{"formula": "LuPdAl", "sg": "P6̄2m", "xc": "DFT (r2SCAN)", "remark": "not checked against measurements; the lattice has imaginary phonons at 295 K in one or more functionals", "share of the projected density of states at the Fermi level (Al s orbitals) [%]": 2, "share of the projected density of states at the Fermi level (Al p orbitals) [%]": 32}
{"formula": "gas-phase reaction Si(OMe)3(OtBu) → Si(OMe)2(OtBu) + OMe", "xc": "a collision-limit estimate on CCSD(T)//PBE0-D3(BJ)", "remark": "not checked against measurements", "log10 of an upper bound on the high-pressure rate constant in s⁻¹ (200 °C)": -38.4, "log10 of an upper bound on the high-pressure rate constant in s⁻¹ (300 °C)": -28.3, "log10 of an upper bound on the high-pressure rate constant in s⁻¹ (400 °C)": -21.1}
{"formula": "gaseous MnO⁻", "case": "quintet, anion of: manganese monoxide", "xc": "r2SCAN-D4//ωB97X-D3(BJ)", "electronic energy of the septet relative to the quintet [eV]": 0.09}
{"formula": "cleavage of one O atom from adsorbed CH₃O to form CH₃* and O* on the Sc/Si termination of ScSi(010) (axes chosen so that c < a < b)", "xc": "RPBE//rev-vdW-DF2", "remark": "not checked against measurements; the program warned about an electronic state", "reaction energy (each species adsorbed separately) [eV]": -0.73}
{"formula": "bare monoclinic HfO2(-111)", "case": "surface Hf atom (bonded to 6 O, and to C of the adsorbate; 0.8 Å below the adsorbate-free surface's top heavy atom) beside intact adsorbed GaMe3, coverage 0.76 per nm²", "xc": "HSE06 ΔSCF on r2SCAN+rVV10 geometries", "remark": "its lab check passed, but had no case like this; its calibration, in a metal, may not carry over; less sure for a transition metal in a compound", "core-level Hf 4f7/2 binding energy (from the vacuum level of the adsorbate-free surface, calibrated to one measured line) [eV]": 21.63}
{"formula": "amorphous In-Ga-Zn-O (In:Ga:Zn = 2:1:3)", "case": "O atom (bonded to 2 In and 1 Ga; 3.75 Å from the defect) at interstitial H (charge -1; as H on metal; nearest metals In at 1.7 Å, Ga at 2.6 Å, Zn at 2.7 Å, Ga at 2.8 Å and Zn at 3.1 Å)", "xc": "HSE06 on r2SCAN geometries", "remark": "such values missed their lab check; a learned potential made the glass; usually not the lowest form at this charge; includes a lasting rearrangement of the glass", "quadrupole coupling C_Q of ¹⁷O [MHz]": -5.21}
{"formula": "wurtzite zinc oxide", "sg": "P6₃mc", "case": "Sn at the Zn position paired with an O monovacancy, charge +2, atom: Sn with 3 O at 2.06 to 2.07 Å, part of the defect", "xc": "PBEsol ΔSCF on r2SCAN geometries", "remark": "such values missed their lab check, which had only other elements", "core-level Sn 3d binding-energy shift (relative to Sn on Zn's site at charge +2) [eV]": -0.76}
{"formula": "amorphous Ga-Zn-O with Ga:Zn = 1:2", "case": "O atom (bonded to 1 Ga and 2 Zn; 3.18 Å from the defect) at interstitial H (charge -1; as H on metal; nearest metals Zn at 1.6 Å, Zn at 1.6 Å, Zn at 2.6 Å, Zn at 2.8 Å and Zn at 3.5 Å)", "xc": "HSE06 on r2SCAN geometries", "remark": "such values missed their lab check; a learned potential made the glass; usually not the lowest form at this charge; includes a lasting rearrangement of the glass; the sign means little, as η is near 1", "quadrupole coupling C_Q of ¹⁷O [MHz]": 5.42}
{"formula": "interstitial H in amorphous InGaZnO4 of low density (5.53 g/cm³)", "case": "168-atom sample no. 7", "xc": "DFT (r2SCAN)", "remark": "a learned potential made the glass; the activation energy is too high, to judge by measurements", "long-range migration barrier from the deepest site (charge +1) [eV]": 1.24}
{"formula": "the Σ3 (110) twist grain boundary in fcc Rh", "xc": "r2SCAN + Landauer transport", "remark": "this method missed its lab check; may not be converged", "specific resistance [fΩ m²]": 0.435, "mean electron reflection probability [%]": 50.3, "Landauer conductance per area [×10¹⁵ S/m²]": 1.155}
{"formula": "amorphous In-Ga-Zn-O (In:Ga:Zn = 10:1:1)", "case": "In atom (bonded to 6 O; 3.35 Å from the defect) at interstitial H (charge +1; as a hydroxyl; nearest metals In at 2.6 Å, In at 2.6 Å, Ga at 2.7 Å, In at 3.1 Å and Zn at 3.2 Å)", "xc": "DFT (r2SCAN)", "remark": "such values missed their lab check, which had only other elements; a learned potential made the glass", "quadrupole coupling C_Q of ¹¹⁵In [MHz]": 163, "field-gradient asymmetry η": 0.63}
{"formula": "Ta₂O₅ glass", "case": "reaction Ta-O + NH3 → Ta-NH2 + H-O of one molecule with one Ta-O bond, minimum over the sampled bonds of this type", "xc": "rev-vdW-DF2 on r2SCAN+rVV10 geometries", "remark": "the same calculation in r2SCAN+rVV10 missed its lab check on reaction energies; a learned potential made the glass; the search is unsure in glasses with a metal; the attacked bond doesn't fully break", "reaction energy (from the free gas and the empty glass, negative if favourable) [eV]": -0.39}
{"formula": "the gas-phase ligand exchange RhCp(CO)2 + AlCl3 → RhCl(CO)2 + AlCpCl2", "xc": "PBE0-D3(BJ)//ωB97X-D3(BJ)", "remark": "not checked against measurements", "reaction enthalpy at 298 K [kJ/mol]": 142.0}
{"formula": "clean Si(001)-(2×1)", "case": "reaction NH3(g) → NH2* + H* (dissociative adsorption) at the two atoms of one dimer (bare Si and bare Si), surface cell area 2.36 nm²", "xc": "HSE06-D3(BJ)//r2SCAN+rVV10", "remark": "r2SCAN+rVV10 missed its lab check on barriers", "activation barrier (from the adsorbed state) [eV]": 1.12, "transition-state energy (relative to the separated reactants) [eV]": -0.53, "reverse barrier [eV]": 1.72}
{"formula": "alpha-germanium telluride", "case": "Ag interstitial", "xc": "DD-RSH-CAM", "distance from the Ag atom to its nearest neighbour, Te (charge +1) [Å]": 2.80, "distance from the Ag atom to its nearest neighbour, Ge (charge -1) [Å]": 2.52}
{"formula": "CH₂CH* + O* -> C₂H₂* + OH* on Ir (111)", "xc": "harmonic transition-state theory on r2SCAN+rVV10//rev-vdW-DF2", "remark": "the same calculation in rev-vdW-DF2 missed its lab check on barriers", "log10 of the forward rate constant in s⁻¹ (200 °C, per site at unit coverages)": 0.4, "log10 of the forward rate constant in s⁻¹ (300 °C, per site at unit coverages)": 2.7, "log10 of the forward rate constant in s⁻¹ (400 °C, per site at unit coverages)": 4.4, "log10 of the backward rate constant in s⁻¹ (300 °C, per site at unit coverages)": 0.8}